Computed values

Crystal & Symmetry & System & Theory & Remark & Result \\
\hline
BaZrO3 & R-3c & - & PBEsol & - & highest Gamma-point phonon wavenumber of the calculated cell 789.3 cm⁻¹ \\
half-Heusler TaRhSn & - & - & PBEsol & - & computed lowest direct bandgap 1.401 eV \\
Cd2Zn3O5 & I-4m2 & - & PET-OMat-S (machine-learned potential) & - & mean κ_lat (T = 300 K) 14.91 W m-1 K-1; lattice thermal conductivity κ_⊥ (normal to c) at room temperature 17.96 W m-1 K-1; lattice thermal conductivity (κ_xx + κ_yy + κ_zz)/3 at room temperature with one isotope per element 15.74 W m-1 K-1 \\
TaMoRuPt & Pmmm, #47 & - & PET-MAD-S 1.6 (machine-learned potential) & - & volume per atom 15 A^3/atom \\
Pt4Si3Ge & Pm, #6 & - & PET-MAD-S 1.6 (machine-learned potential) & - & volume per atom 15 A^3/atom \\
T′-La2CuO4 & I4/mmm & +3% biaxial strain in the (110) plane & PBEsol & - & N(E) within ~0.2 eV of E_F 0.121 states/eV per atom; strain energy 21.23 meV atom⁻¹; average of the two in-plane principal stresses (tension taken as positive) 7.776 GPa \\
GaAl5N6 & P3m1 & -2% uniaxial strain along [0001] & PBEsol & - & strain energy 5.524 meV atom⁻¹; uniaxial stress σ (positive in tension) -8.192 GPa \\
Mo2Si2C & P6_3/mmc, #194 & - & BEEF-vdW & - & N(E) within ~0.2 eV of E_F 0.479 states/eV per atom \\
NaAgCdSiTe4 & I-4, #82 & - & PET-OMat-S (machine-learned potential) & without LO-TO splitting & highest optical phonon frequency at Γ 333 cm⁻¹ \\
AgAlSe2 & R-3m, #166 & - & r²SCAN & without LO-TO splitting & highest optical phonon frequency at Γ 373 cm⁻¹ \\
Sc4AsSbBi2 & P2/m, #10 & - & r²SCAN & without LO-TO splitting & highest optical phonon frequency at Γ 256 cm⁻¹ \\
Ta2V2CN & Pm, #6 & - & WC & - & N(E) within ~0.2 eV of E_F 0.512 states/eV per atom \\
NiPt & R-3m, #166 & (10-10)-plane biaxial strain: +1.5% & r²SCAN & without LO-TO splitting & highest optical phonon frequency at Γ 214 cm⁻¹ \\
BaCaZnSn & F-43m, #216 & - & r2SCAN+rVV10 & - & formation energy -0.5 eV/atom \\
Mg4IrPtAl2 & P-6m2, #187 & - & PET-OMat-S (machine-learned potential) & - & formation energy -0.6 eV/atom \\
PtAlSi & F-43m, #216 & fixed PtGaSi cell & r²SCAN & - & ⟨d_NN⟩ 2.532 Å; average Al-site bond length (4 nearest neighbors) 2.532 Å \\